Cu8In2Zn in #71
functional: r²SCAN
bandwidth of hyperbolic dispersion: 0.00 eV
average interband ε₂ between 800 and 2500 nm: 35

Ir2NiSc4Zn in #166
functional: r²SCAN
bandwidth of hyperbolic dispersion: 0.00 eV
average interband ε₂ between 800 and 2500 nm: 35

BaIn2Ni2 in #12
functional: r²SCAN
bandwidth of hyperbolic dispersion: 0.00 eV
average interband ε₂ between 800 and 2500 nm: 35

Ca5Mg2 in R-3m
functional: r²SCAN
bandwidth of hyperbolic dispersion: 0.00 eV
average interband ε₂ between 800 and 2500 nm: 27

CaGe2MgPd2 in #164
functional: r²SCAN
bandwidth of hyperbolic dispersion: 0.00 eV
average interband ε₂ between 800 and 2500 nm: 24

LaNiC2 in Amm2
functional: r²SCAN
bandwidth of hyperbolic dispersion: 0.17 eV
average interband ε₂ between 800 and 2500 nm: 7.5

Y2TiRuSi2 in P-4m2
functional: r²SCAN
bandwidth of hyperbolic dispersion: 0.00 eV
average interband ε₂ between 800 and 2500 nm: 29

PaPdSi in #156
functional: r²SCAN
bandwidth of hyperbolic dispersion: 0.00 eV
average interband ε₂ between 800 and 2500 nm: 31

Er2GeRh3 in #166
functional: r²SCAN
bandwidth of hyperbolic dispersion: 0.00 eV
average interband ε₂ between 800 and 2500 nm: 35

La2S5Sb in #55
functional: r²SCAN
bandwidth of hyperbolic dispersion: 0.27 eV
average interband ε₂ between 800 and 2500 nm: 1.8

Hg4NaRb in #191
functional: r²SCAN
bandwidth of hyperbolic dispersion: 0.44 eV
average interband ε₂ between 800 and 2500 nm: 4.9

Cu2Mg8Pd in #71
functional: r²SCAN
bandwidth of hyperbolic dispersion: 0.00 eV
average interband ε₂ between 800 and 2500 nm: 39

Co3Ge2Sc in #191
functional: r²SCAN
bandwidth of hyperbolic dispersion: 0.00 eV
average interband ε₂ between 800 and 2500 nm: 39

Ba3Pt2Ga2 in Immm
functional: r²SCAN
bandwidth of hyperbolic dispersion: 0.00 eV
average interband ε₂ between 800 and 2500 nm: 24

Mg2Ni3Sn2 in #160
functional: r²SCAN
bandwidth of hyperbolic dispersion: 0.00 eV
average interband ε₂ between 800 and 2500 nm: 26

YCoBC in P4/nmm
functional: r²SCAN
bandwidth of hyperbolic dispersion: 0.00 eV
average interband ε₂ between 800 and 2500 nm: 27